Computed values

Within G0W0@r2SCAN, LiMoO3 [#161] is found to have a narrowing of the bands at the Fermi level by G0W0 from r2SCAN of 10 %, an occupied bandwidth by G0W0 from r2SCAN of 1.00 eV and a quasiparticle weight Z at the Fermi level by G0W0 from r2SCAN of 0.61.

FeCoB2 [I-4m2] was studied in DFT-r2SCAN, where its share of the positive part of the expansion at 300 K that modes with a negative Grüneisen parameter cancel, by r2SCAN equals 0.00 % and its mean linear thermal expansion at 300 K in the full quasi-harmonic approximation by r2SCAN equals 7.7 10⁻⁶/K.

Within r2SCAN+rVV10, LiSb4Se4S4 [F-43m] is found to have a plasma frequency along a of 2.74 eV, a plasma frequency along b of 2.74 eV, a plasma frequency along c of 2.74 eV and a highest plasma frequency of any direction of 2.74 eV.

Within DFT-r2SCAN, CN2ScTa2 [#166] is found to have a volume of 10.9 Å³/atom.

Ti5WO13 [P-1] was studied in DFT-HSE06, where its static permittivity equals 53.9.

Within DFT-r2SCAN, Ca3Sc4O8 [R-3m] is found to have a shear modulus of 95 GPa and a Young's modulus of 232 GPa.

MgIn2 [P4/nmm] was studied in r2SCAN+rVV10, where its volume equals 24.1 Å³/atom.

Within DFT-r2SCAN, LiTiO2 [Fd-3m] (no spin) is found to have a volume of 9.0 Å³/atom.